Simulation summary

The S_O defect (4-fold site) in BaO8P2Si (C2/m, no. 12) (1 in 24) was studied in r²SCAN+rVV10, where its theoretical max. energy gap near E_F equals 5.530 eV and its theoretical gap between the highest occupied and lowest unoccupied levels equals 5.530 eV.
Within r²SCAN+rVV10, MoV3(010) surface (Immm, no. 71) (12.8 Å film) is found to have an E_vac − E_F of 4.90 eV.
Within DFT-PBEsol, a neutral Sn vacancy (site 1 of 3) in TiFe6Sn6 (P6/mmm) (39-atom cell) (remark: not the ground state) is found to have a density of states within about 0.4 eV of the Fermi energy of 0.903 states/eV per atom, a degree of spin polarisation around E_F of -20.79 %, a net magnetic moment of the simulation cell (spin only) of 37.41 Bohr magnetons and a largest atomic spin magnetic moment of 2.162 Bohr magnetons.
The Si_P defect in AuBa2P (R3m, no. 160) (1 in 7) was studied in vdW-DF-cx, where its net magnetic moment of the simulation cell (spin only) equals 0.999 Bohr magnetons and its largest atomic spin magnetic moment equals 0.092 Bohr magnetons.
Within DFT-PBEsol, the As_O defect in rhombohedral KNbO3 (R3m, no. 160) (1 in 21) is found to have a net magnetic moment of the simulation cell (spin only) of 1 Bohr magnetons and a largest atomic spin magnetic moment of 0.409 Bohr magnetons.
Within DFT-r2SCAN, Ir5Mo (C2/m, no. 12) is found to have an atomic volume of 14.4 Å³/atom.
WSi2C3 (P3m1) was studied in sX-LDA, where its density of states within about 0.4 eV of the Fermi energy equals 0.252 states/eV per atom.
A sheet of TiNbMoS6 was studied in SCAN (remark: doubtful: the cell and its end members may not have kept one structure), where its ΔE_mix vs. isostructural 2D Ti2MoS6 and 2D Nb2MoS6 equals 14.87 meV per atom.
Within DFT-r2SCAN, the In_Al defect (next to 6 Al, 3 Cu and 3 W) in Al8Cu2MoW (P312, no. 149) (1 in 24) is found to have a density of states within about 0.4 eV of the Fermi energy of 0.544 states/eV per atom.
BaInPtZn (R3m, no. 160) was studied in DFT-r2SCAN, where its lattice parameter a equals 4.506 Å, its lattice parameter c equals 18.20 Å, its density equals 7.983 g cm⁻³, its average nearest-neighbor distance equals 2.884 Å and its minimum interatomic distance equals 2.602 Å.
Within DFT-HSE06, ordered MgS0.5Se0.5(110) surface (I-42d, no. 122) (10.2 Å film) is found to have a theoretical minimum direct energy gap of 3.901 eV.
LaNbO6Ti (C2, no. 5) was studied in DFT-HSE06, where its theoretical max. energy gap near E_F equals 5.009 eV and its theoretical gap between the highest occupied and lowest unoccupied levels equals 5.009 eV.
Within PET-OMAD-S (machine-learned potential), Br2CN2Pb2 (C2/m, no. 12) is found to have a Debye temperature Θ_D from the average sound velocity of 171.0 K.
Ni2Nb4S8TeSe3 (P1) was studied in PET-OMat-S (machine-learned potential) (remark: doubtful: it includes the strain energy of another functional's geometry), where its formation energy from the elements equals -0.74 eV per atom.
Al2CuNi2 (R3m, no. 160) was studied in PET-OMat-S (machine-learned potential), where its lowest ω_opt(Γ) (< 0 if imaginary) equals 82.87 cm⁻¹.
The Zn_In defect in BIn2P3 (I-4m2, no. 119) (1 in 10) was studied in mBEEF (remark: doubtful: the moment doesn't fit the electron count, so bands are partly filled on this k-mesh), where its net magnetic moment of the simulation cell (spin only) equals 0.848 Bohr magnetons and its largest atomic spin magnetic moment equals 0.047 Bohr magnetons.
Within DFT-r2SCAN, Ga4Ir5Ru (P4/mmm, no. 123) is found to have a density of states within about 0.2 eV of the Fermi energy of 0.458 states/eV per atom.
InNb12Pd3 (Pmmm, no. 47) was studied in DFT-PBEsol, where its density of states within about 0.4 eV of the Fermi energy equals 1.083 states/eV per atom.
The Va_As^0 defect (site 2 of 5) in As5GaIn6N2 (R3m, no. 160) (42-atom cell) was studied in DFT-r2SCAN, where its average outward breathing displacement of the defect's nearest neighbours equals -0.196 Å and its max. displacement of host atoms equals 0.428 Å.
The Cd_Sb^0 defect in CdNaSb (P4/nmm, no. 129) (24-atom cell, from the pure elements) was studied in DFT-r2SCAN (remark: doubtful), where its energy of formation equals 1.61 eV.
AlCaGePt2(100) surface (P4/nmm, no. 129) (4.1 Å film) was studied in DFT-r2SCAN (remark: doubtful), where its density of states within about 0.2 eV of the Fermi energy equals 0.377 states/eV per atom.
A 2D sheet of AsMnS4 (C2/m, no. 12) (1 layer) was studied in HSEsol, where its net magnetic moment μ equals 0.39 Bohr magnetons per atom.
ordered In0.8Al0.2N (Cm, no. 8) was studied in r²SCAN+D3(BJ), where its formation energy from the elements equals -0.40 eV per atom.
The Va_Hf^0 defect (8-fold site) in Hf2NiSi2 (C2/m, no. 12) (30-atom cell) was studied in DFT-r2SCAN (remark: doubtful: the average over energy may be far from the value at the Fermi level itself, and can even change the other way), where its density of states within about 0.4 eV of the Fermi energy equals 0.462 states/eV per atom.
FeGaPt3(001) surface (C2/c, no. 15) (6.6 Å film) was studied in DFT-r2SCAN, where its specific surface energy equals 1.54 J m-2.
Within HISS, Co2Ga2Sr(100) surface (I4/mmm, no. 139) (6.2 Å film) (remark: doubtful) is found to have a degree of spin polarisation around E_F of -1.27 %.
The P_C defect in MAX-phase CGaTa2 (1 in 8) was studied in DFT-PBEsol (remark: doubtful), where its substitution energy equals 2.22 eV.
CrRbSe2 (R-3m, no. 166) was studied in DD-PBE0, where its theoretical max. energy gap near E_F equals 1.526 eV, its theoretical gap between the highest occupied and lowest unoccupied levels equals 1.526 eV and its largest atomic spin magnetic moment equals 3.133 Bohr magnetons.
FeGa3Mg2 (Cmcm, no. 63) was studied in mTASK, where its density of states within about 0.4 eV of the Fermi energy equals 0.302 states/eV per atom, its degree of spin polarisation around E_F equals -15.18 % and its largest atomic spin magnetic moment equals 2.714 Bohr magnetons.
V substituting for Au in Au (Fm-3m) (1 in 27) was studied in PBEsol+DMFT, where its largest local d moment surviving at long times in the paramagnet equals 3.231 Bohr magnetons and its largest unscreened (instantaneous) d-shell local moment equals 3.412 Bohr magnetons.
Si substituting for O in rhombohedral BaTiO3 (R3m) (1 in 21) was studied in r²SCAN+D3(BJ) (remark: doubtful: it includes the strain energy of another functional's geometry), where its substitution energy equals 10.36 eV.
Within DFT-HSE06, SiTaV(100) surface (P4/nmm, no. 129) (15.8 Å film) is found to have a density of states within about 0.2 eV of the Fermi energy of 0.451 states/eV per atom.